Simulation summary

Q: What does DFT (r2SCAN) give for Ta₂MnB₂ (tantalum manganese boride) (Immm)?
A: The reflectance at 450 nm is 45 %, the reflectance at 550 nm is 52 %, the reflectance at 633 nm is 55 % and the reflectance at 650 nm is 56 %.

Q: What does DFT (r2SCAN) give for La₂Ru₂Ge (lanthanum ruthenium germanide) (C2/c)?
A: The reflectance at 450 nm is 56 %, the reflectance at 550 nm is 56 %, the reflectance at 633 nm is 57 % and the reflectance at 650 nm is 57 %.

Task: estimate the DFT (r2SCAN) result for LaRhAuSn2 (P4/nmm).
Answer: reflectance at 450 nm 41 %, reflectance at 550 nm 48 %, reflectance at 633 nm 50 % and reflectance at 650 nm 51 %

Task: estimate the DFT (r2SCAN) result for YbPd (Pm-3m).
Answer: reflectance at 450 nm 47 %, reflectance at 550 nm 65 %, reflectance at 633 nm 72 % and reflectance at 650 nm 72 %

Task: estimate the DFT (r2SCAN) result for La₂Cu₄InGa₃ intermetallic (P4̄m2).
Answer: reflectance at 450 nm 49 %, reflectance at 550 nm 52 %, reflectance at 633 nm 56 % and reflectance at 650 nm 57 %

Q: What does DFT (r2SCAN) give for BaHg intermetallic (Pm3̄m)?
A: The reflectance at 450 nm is 69 %, the reflectance at 550 nm is 63 %, the reflectance at 633 nm is 63 % and the reflectance at 650 nm is 63 %.

Q: What does DFT (r2SCAN) give for EuLuPd₂ intermetallic (P4/mmm)?
A: The reflectance at 450 nm is 42 %, the reflectance at 550 nm is 60 %, the reflectance at 633 nm is 61 % and the reflectance at 650 nm is 61 %.

Q: What does DFT (r2SCAN) give for Tb₂OsB₆ (terbium osmium boride) (Pbam)?
A: The reflectance at 450 nm is 44 %, the reflectance at 550 nm is 44 %, the reflectance at 633 nm is 44 % and the reflectance at 650 nm is 44 %.

Task: estimate the DFT (r2SCAN) result for HfPdPt₂ intermetallic (P4/mmm).
Answer: reflectance at 450 nm 61 %, reflectance at 550 nm 60 %, reflectance at 633 nm 60 % and reflectance at 650 nm 59 %

Q: What does DFT (r2SCAN) give for ScMg₄Zr intermetallic (Pmmm)?
A: The reflectance at 450 nm is 55 %, the reflectance at 550 nm is 65 %, the reflectance at 633 nm is 69 % and the reflectance at 650 nm is 69 %.

Q: What does DFT (r2SCAN) give for Hf3Ge2 (P4/mbm)?
A: The reflectance at 450 nm is 45 %, the reflectance at 550 nm is 46 %, the reflectance at 633 nm is 46 % and the reflectance at 650 nm is 47 %.

Task: estimate the DFT (r2SCAN) result for Pd4Bi (Imma).
Answer: reflectance at 450 nm 57 %, reflectance at 550 nm 60 %, reflectance at 633 nm 62 % and reflectance at 650 nm 62 %

Task: estimate the DFT (r2SCAN) result for SrCuZnGa (R3m).
Answer: reflectance at 450 nm 46 %, reflectance at 550 nm 45 %, reflectance at 633 nm 53 % and reflectance at 650 nm 56 %

Q: What does DFT (r2SCAN) give for Zr₃CuC (zirconium copper carbide) (Cmcm)?
A: The reflectance at 450 nm is 36 %, the reflectance at 550 nm is 47 %, the reflectance at 633 nm is 57 % and the reflectance at 650 nm is 59 %.

Q: What does DFT (r2SCAN) give for Ba₃Ir₃In intermetallic (Cmcm)?
A: The reflectance at 450 nm is 45 %, the reflectance at 550 nm is 44 %, the reflectance at 633 nm is 45 % and the reflectance at 650 nm is 45 %.

Q: What does r2SCAN+rVV10 give for BaLaRh intermetallic (R3̄m)?
A: The reflectance at 450 nm is 47 %, the reflectance at 550 nm is 44 %, the reflectance at 633 nm is 44 % and the reflectance at 650 nm is 45 %.